Simulation summary

monoclinic LaVO4, temperature: 900, bands: hse06, doping: 19 by Boltzmann transport with scattering in proportion to the density of states (r2SCAN's bands fitted to HSE06's, with spin-orbit coupling) → Seebeck coefficient with 10¹⁹ electrons per cm³ at 900 K, with scattering in proportion to the density of states -620 μV/K, Seebeck coefficient with 10¹⁹ holes per cm³ at 900 K, with scattering in proportion to the density of states 547 μV/K